Simulation summary

hexagonal boron nitride, (N_{B}–H_{i}) defect complex, at the measured lattice, charge -2, spin 1/2, about C1 symmetry, nucleus: B with 3 N at 1.43 to 1.44 Å, 2.39 Å from the atom with the most spin; PBEsol on HSE06 geometries; ¹¹B isotropic HFCC: 28.7 MHz; ¹¹B anisotropic hyperfine constant b (A∥ = a + 2b): 5.36 MHz; ¹¹B nuclear quadrupole coupling eQV_zz/h: 3.77 MHz; spin density integrated over the atom's Voronoi cell: 0.025 electrons